First-principles data

- OH-terminated α-cristobalite SiO2(101) with 4.9 single Si-OH groups per nm², band of the symmetric Si-Cl stretch of Cl bonded to Si (mixed with the motion of the slab's own bonds; skeletal bend at Si bonded to three Cl and O; one mode per cell) at the reacting site after the step O-H* + Si(nPr)Cl3 → O-SiCl3* + C3H8, cell area 1.6 nm²: r²SCAN+rVV10 (remark: such values missed their lab check in r2SCAN+rVV10; the product may have lower forms; less sure, as it couples to atoms that were held) harmonic frequency 456 1/cm, vibrational wavenumber in the harmonic approximation with hydrogen exchanged for deuterium 455 1/cm
- Si(110) slab with H atoms on the remaining surface sites, band of the bend of SiH bonded to three Si (4 modes per cell) at the reacting site before the step SiH2Cl2(g) → SiH2Cl* + Cl* (at two bonded surface atoms (bare Ge and bare Ge)), cell area 1.3 nm²: r²SCAN+rVV10 harmonic band position averaged over modes with intensities as weights 626 1/cm, vibrational wavenumber in the harmonic approximation with hydrogen exchanged for deuterium 468 1/cm